First-principles data

r²SCAN gives Cr$_4$ZrN$_5$ in #87 (anion: N) a reaction energy for hydrolysis to NH$_3$ of -1.50 eV per H₂O.

r²SCAN predicts that Sc$_3$Co$_7$B$_2$ in #166 has a density of 6.59 g/cm3, a ΔE vs. competing phases of 30 meV atom⁻¹, an atomization energy per atom of 5.12 eV per atom and a total DOS at the Fermi energy of 0.46 per eV per atom.

GGA-PBEsol predicts that Rb$_4$SrZr$_8$W$_{52}$Bi$_8$ in #123 has a density of 12.70 g/cm3, a ΔE vs. competing phases of 101 meV atom⁻¹ and a total DOS at the Fermi energy of 0.44 per eV per atom.

r²SCAN+rVV10 predicts that Rb$_4$Y$_2$ZnHfO$_8$ in #64 has a shear modulus μ of 48 GPa and a modulus of elasticity in tension of 123 GPa.

r²SCAN+rVV10 predicts that Rb$_5$Gd$_2$Sc$_3$O$_{10}$ in #63 has an E$_f$ of -2.95 eV per atom.

r²SCAN+rVV10 gives Mg$_5$Sn$_2$Se$_3$I$_8$ in #164 a mean atomic volume of 31.1 Å³ per atom.

r²SCAN gives CuZn2AlSe4 in I-42m a mean atomic volume of 22.2 Å³ per atom.

HSE06+D3 gives rhombohedral caesium germanium bromide in #160 a mean atomic volume of 34.1 Å³ per atom.

the study of doping limits (r²SCAN, against HSE06's band edges) gives Sr₂IrSbO₆ in P2₁/c an n-type Fermi-level pinning position below the conduction band edge of 0.99 eV.

r²SCAN gives Fe$_2$Pt$_3$Al in #11 a bulk modulus B of 214 GPa.

r²SCAN predicts that zircon-type ScVO4 in I41/amd has a Fröhlich α$_e$ of 2.33, a Fröhlich polaron binding energy for electrons of 174.3 meV, a Fröhlich polaron mass for electrons of 1.798 mₑ, a hole Fröhlich coupling constant α of 4.37, a binding energy of the large hole polaron of 334.8 meV and a hole large-polaron effective mass of 12.508 mₑ.

HSE06, as a correction to r²SCAN+rVV10 predicts that the (001) face of InBrCl$_2$ in #12 has a HSE06 depth of the valence band maximum below the vacuum level of 8.34 eV and a depth of the HSE06 conduction band edge below the vacuum level at the most stable surface of 4.14 eV.

r²SCAN+rVV10 gives Li$_2$ZnSe$_2$ in #115 a mean atomic volume of 19.5 Å³ per atom.

r²SCAN gives the (310) face of tristrontium magnesium disilicate in #15 a specific surface energy of 1.05 J/m².

LDA predicts that the (0001) face of Mg$_2$MoB$_4$ in #166 has a work function φ of 4.51 eV.

r²SCAN gives Ta3Pd in P4/nmm a density of 15.68 g/cm3, an atomization energy per atom of 7.19 eV per atom and a total DOS at the Fermi energy of 0.988 per eV per atom.